Simulation summary

r²SCAN+rVV10 predicts that Rb2SbBr5 (I4mm) has an electrons per atom (filled shells, Rb 4p) of 6.0, a band centre from the valence band top (filled shells, Rb 4p) of -9.83 eV, an electrons per atom (filled shells, Sb 5s) of 1.9, a band centre from the valence band top (filled shells, Sb 5s) of -7.63 eV, an electrons per atom (filled shells, Sb 5p) of 2.3 and an electrons per atom (filled shells, Br 4p) of 5.5.